Calculated properties

r²SCAN+rVV10 predicts that the orthorhombic RbO(011)/tetragonal ZrO2(100) interface has a work of interfacial separation of 0.675 J/m^2, a minimum interfacial distance of 2.10 Å and an interfacial dipole shift of -3.04 eV.
HSE06 + SOC predicts that the Si/Ge0.09375Si0.90625 interface, (110) orientation, at the in-plane lattice constant of Si has a barrier height for electrons going from Si to Ge0.09375Si0.90625 of 0.0224 eV, a barrier height for holes going from Si to Ge0.09375Si0.90625 of -0.106 eV, a computed energy gap of Si of 1.12 eV and a computed energy gap of Ge0.09375Si0.90625 of 1.04 eV.
r²SCAN+rVV10 with HSE06 band edges gives Pmc21 ScAlN2(010) [wurtzite (10-10)] on I4/mmm Ca2ZnN2(001) a barrier height for holes going from ScAlN2 to Ca2ZnN2 of -0.914 eV and a barrier height for electrons going from Ca2ZnN2 to ScAlN2 of 1.70 eV.
HSE06 + SOC predicts that ZnS0.0625Se0.9375/Zn0.75Mg0.25S0.1875Se0.8125 on ZnSe(001) has a barrier height for electrons going from ZnS0.0625Se0.9375 to Zn0.75Mg0.25S0.1875Se0.8125 of 0.0551 eV, a barrier height for holes going from ZnS0.0625Se0.9375 to Zn0.75Mg0.25S0.1875Se0.8125 of 0.274 eV, a computed energy gap of ZnS0.0625Se0.9375 of 2.34 eV and a computed energy gap of Zn0.75Mg0.25S0.1875Se0.8125 of 2.67 eV.
r2SCAN gives Bi on AlSb(110) a specific interface energy γ_i of 0.632 J/m^2.
r2SCAN predicts that MgNiSi2 (magnesium nickel silicide) (No. 11) has a cell volume per atom of 14.7 Å³/atom.
a dielectric-dependent hybrid + SOC predicts that the β-Al0.25In0.25Ga1.5O3/β-Ga1.5Al0.5O3 interface, (−201) orientation, at the in-plane lattice constant of β-Al0.25Ga1.75O3 (remark: this method failed a lab check: barrier for holes) has a barrier height for holes going from β-Al0.25In0.25Ga1.5O3 to β-Ga1.5Al0.5O3 of 0.132 eV.
r²SCAN+rVV10 predicts that Pm-3m YB6(110) on Cmc21 K2S3(100) has a minimum interfacial distance of 1.96 Å and an interfacial dipole shift of -0.324 eV.
r²SCAN+rVV10 predicts that the cubic Fe(110)/β-TeO3(12-32) interface has a minimum interfacial distance of 1.85 Å and an interfacial dipole shift of -2.09 eV.
r²SCAN+rVV10 predicts that the CsCl-type NdZn(111)/hexagonal Co(0001) interface, lattice match 2 has a work of interfacial separation of 2.99 J/m^2, a minimum interfacial distance of 2.41 Å and a junction contact potential of -1.59 eV.
r²SCAN+rVV10 gives the Heusler Co2FeGa(100)/monoclinic CuAl(001) interface a work of interfacial separation of 4.79 J/m^2, a minimum interfacial distance of 2.34 Å and a junction contact potential of 0.231 eV.
HSE06 gives ordered Mg0.5Hg0.5Se (No. 122) a computed smallest direct band-gap energy E_g,dir of 1.65 eV and a computed band gap including spin-orbit coupling of 1.54 eV.
r²SCAN+rVV10 predicts that the monoclinic Cu2SiS3(010)/zinc-blende AlSb(110) interface has a work of interfacial separation of 0.658 J/m^2, a minimum interfacial distance of 2.37 Å and an interfacial dipole shift of 0.673 eV.
r²SCAN+rVV10 with HSE06 band edges gives PtSeS on GeSe (remark: this method failed a lab check: barrier for holes) a barrier height for holes going from GeSe to PtSeS of 1.44 eV.
r²SCAN+rVV10 predicts that the tetragonal WO3(001)/c-BN(110) interface has a work of interfacial separation of 0.499 J/m^2, a minimum interfacial distance of 1.56 Å and an interfacial dipole shift of -1.26 eV.
r²SCAN+rVV10 gives the cubic TaIr3(100)/hexagonal PtSn(10-10) interface a work of interfacial separation of 3.16 J/m^2, a minimum interfacial distance of 2.60 Å and a junction contact potential of 0.500 eV.